{"compound": "surface-chlorinated monoclinic HfO₂(1̄11) (Cl coverage: 9.2 atoms/nm²)", "system": "top Hf atom (originally bonded to 4 O and 3 Cl) carrying 2 N2H4, in-plane supercell area: 1.31 nm2", "method": "r2SCAN+rVV10", "remark": "includes the strain of a crowded layer", "Bader net atomic charge (NAC) of Hf [e]": 2.49, "Q_Bader(ligands, total) [e]": 0.25, "outward displacement of the Hf atom [Å]": 3.63, "shortest hafnium–surface bond length [Å]": 2.54, "remaining surface coordination of the Hf atom, ligands excluded": 3}